Computed values

With hybrid DFT (HSE06), we obtain for a regular Hf-O bond near the interface of amorphous HfO2 on amorphous SiO2 (model 2) (0.9 Å into the amorphous HfO2 from interface 1, total charge 0, reaction: among the atoms of Hf-O + H2, a step that breaks Hf-O and H-H and forms Hf-O, Hf-H, Hf-O and O-H) (remark: one path at one site in one model; may include a change elsewhere in the stack; not checked against measurements) an energy of the initial state relative to the neutral site alone and H2 in the gas of 1.26 eV.
Calculations on a near-interface oxygen vacancy in the a-Al2O3/ZnO(11-20) stack (2.3 Å into the ZnO from interface 1, total charge 0, reaction: the O vacancy + H2 → 2 H on its cations) with HISS (remark: one path at one site in one model; not checked against measurements) yield an energy of the initial state relative to the neutral site alone and H2 in the gas of 1.83 eV and an energy of the final state relative to the neutral site alone and H2 in the gas of 0.44 eV.
With HISS, we obtain for an O vacancy near the interface of amorphous SiO2 on β-Ga2O3(-201) (1.7 Å into the β-Ga2O3 from interface 1, total charge 0, reaction: the O vacancy + H2 → 2 H on its cations) (remark: one path at one site in one model; not checked against measurements) an energy of the initial state relative to the neutral site alone and H2 in the gas of 1.28 eV, an energy of the transition state relative to the neutral site alone and H2 in the gas of 2.21 eV and an energy of the final state relative to the neutral site alone and H2 in the gas of -0.11 eV.
Calculations on an O vacancy close to the o-Hf0.5Zr0.5O2(100)/a-Al2O3 heterointerface (2.3 Å into the amorphous Al2O3 from interface 1, total charge 0, reaction: the O vacancy + H2 → 2 H on its cations) with DFT (r2SCAN) (remark: one path at one site in one model; not checked against measurements) yield an energy of the initial state relative to the neutral site alone and H2 in the gas of 0.57 eV, an energy of the transition state relative to the neutral site alone and H2 in the gas of 1.39 eV and an energy of the final state relative to the neutral site alone and H2 in the gas of -0.69 eV.
With r²SCAN+rVV10, we obtain for V_O near the a-ZrO2/a-Al2O3 interface (5.4 Å into the amorphous ZrO2 from interface 1, total charge 0, reaction: the O vacancy + H2 → 2 H on its cations) (remark: one path at one site in one model; the start was held apart, and is no minimum; the H2 is bound to the site; not checked against measurements) an energy of the initial state relative to the neutral site alone and H2 in the gas of -0.06 eV.
With r²SCAN+rVV10, we obtain for a regular Si–O bond in the interfacial region of HfO2 on Si(001) (0.1 Å into the Si from interface 2, the lower (001) face of Si against HfO2, total charge 0, reaction: Si-O + H2 → Si-H + H-O) (remark: one path at one site in one model; not checked against measurements) an energy of the initial state relative to the neutral site alone and H2 in the gas of 0.13 eV and an energy of the transition state relative to the neutral site alone and H2 in the gas of 2.41 eV.
Calculations on a regular Ge-Ge bond near the GeO2/Ge(001) interface (model 2) (0.0 Å into the Ge from interface 1, total charge 0, reaction: Ge-Ge + H2 → Ge-H + H-Ge) with RPBE (remark: one path at one site in one model; not checked against measurements) yield an energy of the initial state relative to the neutral site alone and H2 in the gas of 0.67 eV, an energy of the transition state relative to the neutral site alone and H2 in the gas of 2.65 eV and an energy of the final state relative to the neutral site alone and H2 in the gas of 1.22 eV.
Calculations on O vacancy close to the Al0.25Ga0.75N(0001)/Al2O3 interface (1.1 Å into the amorphous Al2O3 from interface 1, the Ga face, (0001), of Al0.25Ga0.75N against Al2O3, total charge 0, reaction: the O vacancy + H2 → 2 H on its cations) with hybrid DFT (HSE06) (remark: one path at one site in one model; not checked against measurements) yield an energy of the initial state relative to the neutral site alone and H2 in the gas of 0.88 eV, an energy of the transition state relative to the neutral site alone and H2 in the gas of 1.09 eV and an energy of the final state relative to the neutral site alone and H2 in the gas of -1.09 eV.